Simulation summary

Crystal	Symmetry	Theory	E_f [eV atom⁻¹]
kravtsovite (PdAg2S)	-	r2SCAN	-0.20
NiRhGa3	#156	PBE	-0.46
BaYb3Si5	#63	r2SCAN+rVV10	-0.62
LiIrBi	#129	r2SCAN+rVV10	-0.23